gaseous NiH⁺, triplet, cation of: nickel monohydride by ωB97M-V//ωB97X-D3(BJ) (remark: the singlet is spin-contaminated, so the true gap may differ much) -> electronic energy of the singlet relative to the triplet 0.46 eV
gas-phase reaction Al(N(CH3)2)2Cp → Al(N(CH3)2)(CH3N)Cp + CH3 by ωB97M(2)//PBE0-D3(BJ) (remark: not checked against measurements) -> reaction enthalpy at 298 K 353.4 kJ/mol
amorphous Ga-Zn oxide (Ga:Zn = 1:2), O atom (bonded to 1 Ga and 3 Zn; 3.58 Å from the defect) at interstitial H (charge -1; as a hydroxyl; nearest metals Zn at 2.5 Å, Zn at 2.7 Å, Zn at 2.8 Å, Ga at 2.9 Å and Ga at 3.0 Å) by HSE06 on r²SCAN geometries (remark: such values missed their lab check; a learned potential made the glass; it may ionize in a larger cell; metals trap two of the electrons, and in HSE06 such forms are almost never as stable as charge +1) -> quadrupole coupling C_Q of ¹⁷O -1.87 MHz
gas-phase dissociative ionization e⁻ + TeH(OEt) → TeH⁺ + OEt + 2 e⁻ by B2GP-PLYP-D3(BJ)//ωB97X-D3(BJ) (remark: not checked against measurements; a structure keeps a stray imaginary mode) -> thermochemical threshold energy at 0 K 11.01 eV
reaction HMe-amd* → Me-amd* + H* on Ni(111), HMe-amd: N,N'-dimethylacetamidine, Me-amd: N,N'-dimethylacetamidinate by optB88-vdW//rev-vdW-DF2 (remark: the same calculation in rev-vdW-DF2 missed its lab check) -> activation barrier from the adsorbed reactant 0.58 eV, energy of the transition state relative to the gas-phase reactant -1.06 eV
P21/c-phase Hf0.5Zr0.5O2 doped with silicon (3.12% of cations) and containing uncompensated oxygen vacancies (1.56% of oxygen sites), fully relaxed, single Zr16Hf15SiO63 SQS by r²SCAN+rVV10 -> mean Born effective charge of Si 4.12 e, mean Born effective charge of Hf 5.21 e, mean Born effective charge of Zr 5.11 e, mean Born effective charge of O -2.60 e
the aqueous cleavage of the Si-O bond of Si(OH)3-OH by H3PO4, 3 further explicit waters, etchant at 1 mol/L, associative path by PBE0-D3(BJ)/SMD//B3LYP-D4 (remark: this method missed its lab check) -> Gibbs energy of the reactant complex relative to the separated reactants (25 °C) 6.2 kJ/mol, Gibbs energy of the first transition state relative to the separated reactants (Si-O forms, 25 °C) 51.8 kJ/mol, Gibbs energy of the first intermediate relative to the separated reactants (adduct, 25 °C) 46.6 kJ/mol, Gibbs energy of the second transition state relative to the separated reactants (H transfer, 25 °C) 56.8 kJ/mol, Gibbs energy of the second intermediate relative to the separated reactants (adduct, 25 °C) 44.2 kJ/mol, Gibbs energy of the third transition state relative to the separated reactants (Si-O breaks, 25 °C) 48.0 kJ/mol
alpha-gallium mononitride, hydrogen in an interstitial position neighboring a missing gallium atom, net magnetization 1 μB (q = -1), 0 μB (q = -2) by HSE (remark: such energies were too low in their lab check) -> vertical emission energy if radiative (electron capture at charge -1) 0.81 eV, vertical photoionization energy (electron release from charge -2) 2.02 eV, vertical emission energy if radiative (hole capture at charge -2) 1.19 eV, vertical photoionization energy (hole release from charge -1) 2.40 eV